DFT results

At the LAK level, monoclinic Pb2Sn2HgSe5 (Cm, #8) (remark: doubtful) shows an electron effective mass of 0.17 mₑ.

At the MS0 level, orthorhombic HfGeSi2O8 (Immm, #71) shows an electron effective mass of 0.38 mₑ.

At the DFT-PBEsol level, BaYTe2F (P4/mmm) shows an electron effective mass of 0.22 mₑ.

According to mTASK, trigonal LaHfSbO6 (P312, #149) has an electron effective mass of 0.79 mₑ.

At the DFT-PBEsol level, NaInSiO4 (I-4) shows an electron effective mass of 0.47 mₑ.

According to DFT-HSE06, monoclinic GaB3As2PSb (Cm, #8) has an electron effective mass of 0.30 mₑ.

At the DFT-r2SCAN level, LaInSe3 (Pnma) shows an electron effective mass of 0.52 mₑ.

At the DFT (LDA) level, tetragonal BaYSe2F (P4/mmm, #123) shows an electron effective mass of 0.32 mₑ.

According to DFT-HSE06, monoclinic BeAlSiPN2 (Cc, #9) has an electron effective mass of 0.54 mₑ.

At the TM level, rhombohedral MgSnAsSb (R3m, #160) (remark: doubtful) shows an electron effective mass of 0.06 mₑ.

According to r2SCAN+D3(BJ), trigonal ZrPb2S5Se (P3m1, #156) (remark: doubtful: the gap is so narrow that the bands may be inverted) has an electron effective mass of 0.49 mₑ.

At the DFT-r2SCAN level, tetragonal NaKCd2As2 (P4mm, #99) shows an electron effective mass of 0.07 mₑ.

According to DFT-PBEsol, monoclinic InGa3AlP5 (Cm, #8) (remark: doubtful) has an electron effective mass of 0.37 mₑ.

At the DFT-r2SCAN level, tetragonal Al2S2Te (I41md, #109) shows an electron effective mass of 0.52 mₑ.

According to mTASK, orthorhombic BaNb2O6 (Pbam, #55) has an electron effective mass of 0.90 mₑ.

At the rVV10 level, AuBiW2O8 (P-1) shows an electron effective mass of 1.17 mₑ.

At the DFT-HSE06 level, monoclinic Ge3SeTe2 (C2/c, #15) (remark: doubtful) shows an electron effective mass of 0.06 mₑ.

At the DFT (LDA) level, triclinic Mg4Cd2TeSe5 (P1, #1) shows an electron effective mass of 0.15 mₑ.

At the EV93 level, monoclinic Mn2CdHgS3Se (Pm, #6) (remark: not the ground state) shows an electron effective mass of 0.13 mₑ.

At the DFT-PBEsol level, tetragonal BaSrCu4O4 (I-4m2, #119) shows an electron effective mass of 0.36 mₑ.

At the TASK level, tetragonal BeZnCd2S4 (P-42m, #111) shows an electron effective mass of 0.26 mₑ.

According to DFT-r2SCAN, Y2AlGaO6 (P21/c) has an electron effective mass of 0.51 mₑ.

According to DFT (LDA), triclinic Sb2OSeS (P1, #1) has an electron effective mass of 0.11 mₑ.

At the DFT-PBEsol level, trigonal Ca5MgTe6 (P31m, #157) shows an electron effective mass of 0.50 mₑ.

According to PBEsol+D3(BJ), triclinic Li2ZnCdIn2Se6 (P1, #1) has an electron effective mass of 0.14 mₑ.

At the HISS+SOC level, Ra3CaO4 (Cmmm) shows an electron effective mass of 0.49 mₑ.

According to DFT (LDA), trigonal IrTeCl (P3m1, #156) has an electron effective mass of 0.91 mₑ.

According to DFT (LDA), rhombohedral HgBe4SSe4 (R3m, #160) has an electron effective mass of 0.22 mₑ.

At the DFT-r2SCAN level, monoclinic Na3AlAsP (C2/m, #12) (remark: doubtful) shows an electron effective mass of 0.22 mₑ.

At the r2SCAN+D3(BJ)-ATM level, Fr2CsHF2 (C2/m) shows an electron effective mass of 0.42 mₑ.

At the DFT (LDA) level, monoclinic Ca2CdI6 (C2/m, #12) (remark: doubtful) shows an electron effective mass of 0.30 mₑ.

At the DFT-r2SCAN level, cubic Sr2YFeO6 (Fm-3m, #225) (remark: not the ground state) shows an electron effective mass of 1.00 mₑ.